{"compound": "Hf3In2Ga3", "space_group": "P-6m2", "method": "PBE", "heat of formation [eV/atom]": -0.25}